[DFT-r2SCAN] Zr6RuIn2 (P-62m): number of 5p electrons per indium atom in filled states = 2.5, occupied In 5p band centre relative to E_F = -2.08 eV